DFT results

Crystal  Symmetry  System  Functional  Theoretical VBM–CBM gap [eV]  experimental value
tetragonal AlZn2AgO4  I-42m, no. 121  -  DFT (r2SCAN)  0.77  -
1T-SnS2  -  [1-100]–[0001] shear strain: +2.25%  TASK  2.19  unstrained SnS2 (hexagonal, P-3m1): band gap 2.3 eV
T′-CuLa2O4  -  +3% (110) biaxial strain  r2SCAN+D4  0.00  -
rhombohedral MgCN2  R-3m, no. 166  -  hybrid DFT (HSE06)  5.05  -
AsTeCl  P63mc  -  GAM  1.14  -
cubic SnZnTi6  Pm-3, no. 200  -  hybrid DFT (HSE06)  0.00  -
orthorhombic AlGa3PAs3  Pmm2, no. 25  +0.5% (001) biaxial strain  revM06  3.18  -
tetragonal AuRb2I  P4/mmm, no. 123  lattice fixed to that of Rb2AuBr  HSE12s  1.62  -
tetragonal RbCsGeBr2Cl2  I4mm, no. 107  -  DFT (r2SCAN)  1.37  -
2H-MoTe2  -  uniaxial strain ∥ [0001]: +2%, transverse dimensions constant  DD-r2SCANH  1.25  unstrained MoTe2 (P63/mmc): band gap 1.0 eV (single crystal, resistivity versus temperature)
Ta2PtPd  Cmmm  +0.5% biaxial strain in the (001) plane  HSEsol  0.00  -
zinc-blende BP  -  uniaxial strain ε = -2.4% along [001]  SCAN0  2.34  unstrained BP (adamantine, F-43m): band gap 2.0 eV (300 K)
MnFeIrSn  Pmmm  -  PBEsol+DMFT  0.00  -
tetragonal Pd2CoRhAs2  P-4m2, no. 115  -  PBEsol+SOC  0.00  -
rhombohedral Ga7NP3As3  R3m, no. 160  -  WC  0.00  -
TaTiMo2  Cmmm  -  r2SCAN+D3(BJ)-ATM  0.00  -